First-principles data

a-InGaZnO₄ (low density, 4.75 g/cc), Zn atom (bonded to 3 O; to 4 O without the defect; 2.59 Å from the defect) at an O vacancy holding two H (charge +2; as one H on metal and a hydroxyl; the missing O was bonded to 1 In, 1 Ga and 1 Zn; nearest metals Ga at 1.8 Å, In at 2.1 Å, Zn at 2.6 Å, Ga at 3.1 Å and Zn at 3.8 Å) by LAK on r2SCAN geometries (remark: such values missed their lab check; a learned potential made the glass) => quadrupole coupling C_Q of ⁶⁷Zn 55.6 MHz